First-principles data

[DFT-r2SCAN] low-density a-InGaZnO₄ (ρ = 5.53 g/cm³), O atom (bonded to 2 In and 1 Ga at 1.86 to 2.10 Å), defect-free, quenched sample 6 (remark: such values missed their lab check; a learned potential made the glass): oxygen-17 quadrupolar coupling C_Q = 4.91 MHz, electric-field-gradient (EFG) asymmetry η = 0.17